Calculated properties

At the RPBE ΔSCF on r²SCAN+rVV10 geometries level, a surface Cu atom (bonded to 12 Cu; 3.4 Å below the surface's top heavy atom; one of 16 alike) of Cu(100), with half a layer of Cl in fourfold hollows (c(2×2)) shows a Cu 2p3/2 binding energy (referenced to the Fermi level, calibrated to one measured line) of 932.74 eV and a ΔBE(Cu 2p3/2) vs. the substrate peak of -0.07 eV.